Computed values

Formula  Symmetry  Case  Theory  Distance from the Na atom to its nearest neighbour, S (charge -1) [Å]  Displacement of the Na atom from the lattice site (charge -1) [Å]
ordered GeSe<sub>0.25</sub>S<sub>0.75</sub>  P-1, No. 2  substitutional Na on the Ge site, ordered alloy, Wyckoff position 2i, coordinated by 3 S at an average distance of 2.44 Å  r2SCAN+rVV10  2.74  0.27